Relaxed structures from a DFT study of a Ga dangling bond (backed by three N) near the interface of SiO2 on the polar faces of GaN

They can include metastable forms and reference structures, such as a clean host or a free molecule. Learned potentials proposed many of the starting structures, and made any amorphous part.

A reaction's end (Ga79H8N75O73Si33), relaxed in HSE06:
268
Lattice="11.4786 0 0 -0.4415 11.4701 0 0.483 -0.349 25.1699" pbc="T T T"
N 2.289 8.842 0.432
N 8.441 7.201 0.507
N 4.574 11.104 0.602
N 9.362 4.178 0.693
N 6.232 4.872 0.742
N 3.209 5.725 0.705
N 0.103 6.473 0.706
N 5.396 8 0.681
N 1.867 0.451 0.844
N 0.99 3.46 0.842
N 10.689 9.553 0.817
N 7.697 10.343 0.843
N 10.292 1.184 0.904
N 7.175 1.917 0.895
N 4.089 2.712 0.963
Ga 10.236 7.725 1.245
Ga 4.056 9.337 1.21
Ga 3.697 0.872 1.344
Ga 7.995 5.427 1.258
Ga 1.864 7.051 1.254
Ga 7.178 8.538 1.321
Ga 1.008 10.078 1.305
Ga 6.737 0.105 1.381
Ga 8.953 2.426 1.428
Ga 2.743 3.987 1.425
Ga 11.104 4.732 1.352
Ga 4.979 6.193 1.364
Ga 0.542 1.696 1.492
Ga 5.857 3.176 1.518
Ga 9.434 10.88 1.48
N 8.031 5.478 3.247
N 1.873 7.023 3.237
N 10.224 7.753 3.23
N 4.067 9.296 3.205
N 6.724 0.102 3.337
N 3.651 0.871 3.321
N 11.12 4.705 3.309
N 4.959 6.236 3.305
N 7.163 8.517 3.27
N 0.995 10.047 3.265
N 0.555 1.661 3.41
N 8.921 2.422 3.378
N 5.839 3.173 3.43
N 2.74 3.959 3.357
N 9.389 10.826 3.4
Ga 1.883 0.354 3.945
Ga 9.347 4.222 3.948
Ga 3.19 5.747 3.94
Ga 0.093 6.503 3.89
Ga 8.479 7.241 3.925
Ga 5.387 8.03 3.911
Ga 2.324 8.792 3.91
Ga 10.711 9.518 3.926
Ga 4.516 11.057 3.944
Ga 10.256 1.149 4.003
Ga 7.16 1.881 3.999
Ga 4.055 2.66 3.989
Ga 0.975 3.458 3.985
Ga 6.289 4.977 3.971
Ga 7.607 10.296 3.958
N 1.858 0.344 5.894
N 10.245 1.13 5.945
N 7.138 1.886 5.934
N 4.044 2.661 5.939
N 0.97 3.437 5.918
N 9.34 4.217 5.897
N 6.274 4.97 5.918
N 3.199 5.724 5.891
N 0.094 6.492 5.863
N 8.473 7.246 5.886
N 5.395 8.019 5.881
N 2.323 8.788 5.868
N 10.706 9.52 5.874
N 7.6 10.292 5.911
N 4.512 11.054 5.901
Ga 3.617 0.854 6.529
Ga 0.553 1.638 6.526
Ga 8.905 2.423 6.516
Ga 5.822 3.184 6.547
Ga 11.114 4.702 6.511
Ga 1.874 7.003 6.482
Ga 10.235 7.758 6.523
Ga 0.978 10.035 6.532
Ga 9.379 10.785 6.524
Ga 6.717 0.095 6.553
Ga 2.725 3.953 6.555
Ga 8.023 5.479 6.576
Ga 4.957 6.242 6.553
Ga 7.156 8.516 6.556
Ga 4.08 9.279 6.556
N 8.886 2.421 8.439
N 1.893 6.994 8.412
N 6.717 0.097 8.504
N 3.595 0.843 8.466
N 0.55 1.628 8.471
N 5.802 3.188 8.497
N 2.695 3.95 8.521
N 11.103 4.676 8.46
N 8 5.472 8.537
N 4.962 6.237 8.519
N 10.225 7.75 8.479
N 7.163 8.516 8.521
N 4.09 9.272 8.529
N 0.968 10.017 8.488
N 9.394 10.765 8.473
Ga 10.221 1.129 8.985
Ga 0.123 6.479 8.986
Ga 7.134 1.904 9.105
Ga 4.03 2.629 9.07
Ga 0.916 3.4 9.127
Ga 9.331 4.184 9.115
Ga 3.194 5.745 9.129
Ga 2.295 8.752 9.107
Ga 7.629 10.305 9.148
Ga 4.493 11.094 9.127
Ga 1.84 0.326 9.155
Ga 6.238 4.947 9.225
Ga 8.473 7.244 9.191
Ga 5.428 7.994 9.193
Ga 10.711 9.499 9.185
N 10.177 1.145 10.86
N 0.193 6.473 10.854
N 7.107 1.919 11.034
N 3.969 2.619 10.979
N 1.785 0.29 11.089
N 9.329 4.176 11.055
N 3.213 5.709 11.085
N 2.334 8.731 11.052
N 7.688 10.34 11.091
N 4.463 11.113 11.094
N 0.871 3.374 11.225
N 6.204 4.934 11.225
N 8.471 7.236 11.172
N 5.447 8.015 11.218
N 10.741 9.433 11.239
Ga 2.7 3.915 11.438
Ga 4.081 9.306 11.45
Ga 8.886 2.375 11.635
Ga 11.063 4.806 11.599
Ga 9.491 10.868 11.643
Ga 6.722 0.138 11.665
Ga 0.393 1.471 11.661
Ga 5.731 3.097 11.716
Ga 10.31 7.556 11.652
Ga 8 5.418 11.787
Ga 1.861 6.961 11.759
Ga 3.549 0.905 11.869
Ga 4.918 6.236 11.949
Ga 7.237 8.603 11.878
Ga 1.061 9.99 11.877
O 10.975 0.34 13.145
O 10.625 6.017 13.055
H 3.106 0.919 13.345
O 5.167 2.397 13.293
H 1.708 6.828 13.28
O 6.659 -0.11 13.422
O 9.008 2.056 13.413
H 2.858 3.64 13.411
H 2.621 4.37 13.361
O 8.197 5.317 13.583
O 1.576 9.726 13.606
O 7.393 8.985 13.661
O 4.768 6.337 13.775
Si 9.863 0.969 14.225
Si 9.614 5.589 14.272
Si 7.09 10.414 14.375
O 8.528 11.164 14.699
Si 5.08 2.57 14.874
O 3.212 8.076 14.946
Si 2.434 9.498 14.94
O 10.187 4.294 15.032
O 3.591 10.63 15.031
O 6.107 3.797 15.109
Si 3.959 6.662 15.138
O 3.569 2.998 15.334
O 2.803 5.504 15.316
O 9.651 6.859 15.283
O 10.628 1.712 15.444
O 5.455 1.263 15.739
O 6.159 10.32 15.708
O 1.035 3.511 15.752
Si 10.937 3.218 15.971
Si 2.538 4.055 15.993
Si 4.787 11.144 15.99
O 7.452 5.894 16.157
O 1.526 9.567 16.265
Si 6.871 4.38 16.37
Si 8.602 7.009 16.492
O 4.825 6.716 16.553
O 8.254 8.583 16.689
O 7.998 3.327 16.817
O 10.535 9.945 16.901
O 10.437 3.337 17.526
Si 0.535 9.626 17.509
Si 9.061 9.716 17.535
O 4.336 10.879 17.521
O 2.731 4.195 17.559
O 5.766 4.485 17.552
O 8.161 11.045 17.744
Si 5.341 6 17.946
O 9.207 6.558 17.922
Si 8.921 3.244 18.147
O 0.554 8.204 18.31
O 0.991 10.82 18.525
O 6.677 6.549 18.745
O 8.655 1.877 18.947
Si 2.82 4.94 18.973
O 4.116 5.921 18.992
O 9.409 9.242 19.049
Si 4.951 -0.121 19.055
Si 8.076 0.374 19.071
O 8.466 4.449 19.144
Si 8.21 6.056 19.103
O 6.488 0.335 19.226
O 1.513 5.853 19.231
O 4.059 1.213 19.302
Si 1.031 7.351 19.606
Si 1.259 -0.087 20.041
O 2.977 3.715 19.992
O 4.084 10.093 20.019
O 1.689 1.461 20.236
O 2.299 8.121 20.236
Si 3.172 2.147 20.292
Si 9.5 10.147 20.393
O 8.216 11.118 20.404
O 8.65 6.7 20.503
O 10.764 11.145 20.467
O 11.285 7.169 20.672
Si 2.917 9.434 20.947
O 1.751 10.548 21.057
Si 9.835 7.415 21.336
O 9.582 9.004 21.516
O 3.959 2.207 21.696
O 5.352 0.046 22.345
O 3.257 8.96 22.472
Si 4.823 1.473 22.822
O 9.697 6.782 22.849
O 5.729 8.948 23.409
O 4.932 4.493 23.484
O 11.056 4.58 23.538
O 1.151 7.623 23.492
O 6.023 2.24 23.6
O 9.772 2.226 23.61
O 8.361 4.416 23.628
O 2.33 5.026 23.552
O 6.976 6.559 23.647
O 1.106 1.168 23.734
O 7.773 -0.255 23.817
O 4.265 6.911 23.798
O 8.305 8.631 23.821
Si 2.298 8.691 23.773
O 9.892 10.647 23.843
Ga 5.589 10.685 23.781
Ga 0.766 5.882 23.916
Si 8.527 7.048 23.938
O 1.626 10.179 23.876
O 3.684 1.01 23.95
Si 9.784 3.763 24.04
Ga 6.601 4.004 23.962
Ga 10.839 0.887 24.1
Si 3.776 5.378 24.077
Si 5.732 7.546 24.081
Si 8.427 10.159 24.248
Si 2.296 0.258 24.256
H 7.624 1.532 25.042
H 1.483 3.054 24.991
H 11.117 9.327 24.973
H 4.66 2.382 25.12
